ethylene glycol adsorbed on α-cristobalite SiO2(101) with 4.9 single silanols per nm², undissociated, 0.61 molecules/nm² / RPBE-D3//r2SCAN+rVV10 (remark: the same calculation in r2SCAN+rVV10 missed its lab check) / adsorption energy (negative if bound) -0.82 eV
Si–N bond cleavage in the silicon nitride cluster model SiF3-N(SiH3)2 by HF with acetic acid in aqueous solution, 3 extra explicit H2O, [preassociated etchant] = 1 M, associative mechanism / ωB97M-V/SMD//B3LYP-D4 (remark: this method missed its lab check; the change with temperature is unreliable; ωB97M-V's Si-N barriers are far below those from measured etch rates) / ΔG‡(80 °C, largest rise from reactants or any earlier minimum, incl. off-path) 38.3 kJ/mol / log10 k (Eyring, per bond, k in s⁻¹, 80 °C, 1 M preassociated etchant) 7.2
amorphous Si3N4 with 4.3 NH2 and 4.3 NH per nm², C atom (in C6H10; bonded to 2 C, and to Si of the surface) of reacted 3-hexyne (inserted into a surface Si-N bond), coverage 0.86 per nm² / r2SCAN+rVV10 (remark: one small patch, and a learned potential made the glass; the surface is metastable, as it has a lower form; other products may be lower) / C-C bond length (min) 1.35 Å / max. C-C bond distance 1.51 Å / C(adsorbate)-Si(surface) bond distance 1.85 Å / z − z(top heavy atom of the adsorbate-free surface) -0.1 Å
am-InGaZnO4, In atom (bonded to 7 O; 2.75 Å from the defect) at interstitial H (charge +1; as a hydroxyl; nearest metals Zn at 2.2 Å, Zn at 2.4 Å, Zn at 2.7 Å, In at 2.7 Å and In at 2.9 Å) / r²SCAN (remark: such values missed their lab check, which had only other elements; a learned potential made the glass) / ¹¹⁵In nuclear quadrupole coupling constant (C_Q) -228 MHz / EFG asymmetry parameter η 0.77
clean Al(111), N atom (bonded to 3 Al of the surface) of adsorbed atomic N, at a coverage of 0.91/nm² / r2SCAN ΔSCF on r2SCAN+rVV10 geometries (remark: not checked against measurements) / N 1s BE shift from N with 3 bonded H neighbors in NH3 vapor (WF of the adsorbate-free surface added) -5.93 eV / N 1s BE shift due to initial-state effects, relative to N with bonds to 3 H in NH3 vapor, with the adsorbate-free surface's WF added -0.59 eV / core-hole relaxation component of the nitrogen 1s binding energy shift relative to N bonded to 3 H in an isolated NH3 molecule, vacuum-aligned by adding the work function of the adsorbate-free slab -5.34 eV
Pb2ZrTiO6 (space group R3m), interstitial W / HSE06 / nearest-neighbor W-O distance (charge state -2) 2.13 Å
near-interfacial oxygen vacancy in the Al2O3/Al0.25Ga0.75N(0001) system, depth 3.2 Å in a-Al2O3 from interface 2 with the N face (000-1) of Al0.25Ga0.75N, site with 3 Al neighbours, EF = EV(Al0.25Ga0.75N), referenced to isolated O2 molecules / HISS (remark: one site in one model; includes a wider rearrangement of the stack; not converged with the cell's size; a lower structure may be missing; not checked against measurements) / formation energy, charge state +2 -0.53 eV
a single Ru adatom on Ta(110) with Pt in a quarter of its top layer / RPBE (remark: not checked against measurements; the added element's arrangement is assumed) / adatom migration barrier for hopping in the most favorable direction 0.996 eV / E_exch, barrier for swapping with a top-layer atom 0.813 eV
hydroxylated monoclinic HfO2(-111), with 2.3 terminal OH and 2.3 bridging OH per nm², band of the rock of CH3 bonded to Si (mixed with the antisymmetric Si-C stretch of CH3 bonded to Si; the 3rd highest in wavenumber of 3 such; 3 modes per cell) at the reacting site after the step O-H* + SiMe3Cl → O-SiMe3* + HCl, 1.3 nm² cell / r2SCAN+rVV10 (remark: such values missed their lab check in r2SCAN+rVV10; the product may have lower forms) / intensity-weighted mean harmonic frequency 679 cm-1 / ω_harm (D in place of H) 542 cm-1
Si0.5Ge0.5(100)-(2×1), with one H on each dimer atom, Br atom (bonded to Ge of the surface) of reacted Br2 (split into Br (on Ge) and Br (on Si)), coverage 0.82 per nm² / r2SCAN ΔSCF on r2SCAN+rVV10 geometries (remark: not checked against measurements; one random arrangement of the alloy; other products may be lower) / Br 3d5/2 binding energy minus that of Br bonded to Br in gaseous Br2 -3.94 eV / initial-state part of the Br 3d5/2 XPS chemical shift relative to bromine bonded to one neighboring bromine in Br2 vapor -1.64 eV / core-hole relaxation part of ΔEB(Br 3d5/2) w.r.t. Br bound to a neighbouring Br in gas-phase Br2 -2.30 eV
the Al vacancy on Al-terminated C2/m CuAl(11-1), top atoms shifted to the lowest form found in the cut's own cell, cell with β = 125° / r²SCAN (remark: not checked against measurements; its lowest form is Al vacancy plus Al on Cu's site plus Cu on Al's site; another, rearranged cut of this plane is lower; this form of the face wouldn't be stable in equilibrium) / E_f^eff at 300 °C (relative to stoichiometric bulk) 0.40 eV
splitting of surface-bound NH3 into surface-bound NH2 and one hydrogen adatom on the nickel/silicon-terminated (010) face of NiSi (b the shortest axis, c the longest) / rev-vdW-DF2 / breaking N-H bond distance at the TS 1.46 Å / modulus of the imaginary harmonic frequency of the transition structure on a rigid slab 1256 cm-1 / net Bader charge on the adsorbate in the activated complex -0.58 e / change in forward activation energy on including zero-point energy -0.19 eV